Computed values

Task: estimate the r²SCAN result for ScAlO3 (space group R-3).
Answer: formation energy per atom -3.53 eV/atom

Task: estimate the r²SCAN result for Mg2ZrIn4 (space group I4/mmm).
Answer: formation energy per atom -0.27 eV/atom

Q: What does r²SCAN give for Rb$_{2}$Au$_{3}$Sb$_{4}$ (space group C2/m)?
A: The formation energy per atom is -0.20 eV/atom.

Q: What does r²SCAN give for Th$_{2}$C (space group R$\bar{3}$m)?
A: The formation energy per atom is -0.27 eV/atom.

Task: estimate the r2SCAN+U+rVV10 result for calcite-type VBO3 (space group R-3c).
Answer: formation energy per atom -2.64 eV/atom

Task: estimate the LDA result for Sc$_{7}$PS$_{5}$ (space group Cmcm).
Answer: formation energy per atom -1.89 eV/atom

Task: estimate the r²SCAN result for ordered Ga$_{0.5}$Al$_{0.5}$Te (space group P$\bar{6}$m2).
Answer: formation energy per atom -0.45 eV/atom

Task: estimate the r²SCAN result for double perovskite Ba2YSbO6 (space group Fm-3m).
Answer: formation energy per atom -2.95 eV/atom

Task: estimate the r²SCAN result for B2 ScMg (space group Pm-3m).
Answer: formation energy per atom -0.04 eV/atom

Task: estimate the r²SCAN result for Li$_{6}$UO$_{6}$ (space group R$\bar{3}$m).
Answer: formation energy per atom -2.57 eV/atom

Task: estimate the r²SCAN result for V$_{6}$MnGa (space group Pm$\bar{3}$).
Answer: formation energy per atom -0.17 eV/atom

Task: estimate the r2SCAN+rVV10 result for Cs$_{4}$Sn$_{2}$Te$_{7}$ (space group C2/c).
Answer: formation energy per atom -0.82 eV/atom

Q: What does r²SCAN give for Mn$_{5}$Co$_{3}$ (space group Cmmm)?
A: The formation energy per atom is -0.16 eV/atom.

Task: estimate the HSE06 result for CuZn$_{2}$AlS$_{4}$ (space group I$\bar{4}$).
Answer: formation energy per atom -0.97 eV/atom

Q: What does r2SCAN+rVV10 give for Mo3Se3Br (space group R-3)?
A: The formation energy per atom is -0.65 eV/atom.

Task: estimate the r2SCAN+rVV10 result for BaCu2SnS4 (space group P3121).
Answer: formation energy per atom -0.97 eV/atom

Task: estimate the r2SCAN+U+rVV10 result for Ca4Ti3O10 (space group Pbca).
Answer: formation energy per atom -3.44 eV/atom
Experiment gives Ca4Ti3O10 (Pbca) a formation enthalpy of -5664.7 kJ/mol (298 K).

Task: estimate the r²SCAN result for Sc$_{2}$GaGe (space group Amm2).
Answer: formation energy per atom -0.83 eV/atom

Q: What does r²SCAN give for ThFe2SiC (space group Cmcm)?
A: The formation energy per atom is -0.43 eV/atom.

Q: What does revTPSS give for ScNi2Al (space group Fm-3m)?
A: The formation energy per atom is -0.60 eV/atom.

Task: estimate the r2SCANh result for CuInTeS (space group Cc).
Answer: formation energy per atom -0.53 eV/atom

Task: estimate the r²SCAN result for Ba3SrZn2W2O12 (space group R3m).
Answer: formation energy per atom -2.70 eV/atom

Task: estimate the r2SCAN+U result for kotoite-type Mn$_{3}$(BO$_{3}$)$_{2}$.
Answer: formation energy per atom -2.36 eV/atom

Q: What does r²SCAN give for FeB-type ZrGe?
A: The formation energy per atom is -0.87 eV/atom.